First-principles data

When an O atom (bonded to 2 In, 1 Ga and 1 Zn; 3.13 Å from the defect) at interstitial H (charge -1; as a hydroxyl; nearest metals Ga at 2.3 Å, Ga at 2.4 Å, Zn at 2.4 Å, In at 2.6 Å and Zn at 2.7 Å) in InGaZnO$_4$ in the amorphous state is calculated with LAK on r²SCAN geometries (remark: such values missed their lab check; a learned potential made the glass; it may ionize in a larger cell; metals trap two of the electrons, and in HSE06 such forms are almost never as stable as charge +1; includes a lasting rearrangement of the glass), the quadrupole coupling C_Q of ¹⁷O is -2.76 MHz.

We ran ωB97M-V without VV10//ωB97X-D3(BJ) on gaseous WF5(OEt) (name: ethoxopentafluorotungsten) and found that its dipole moment is 4.93 D.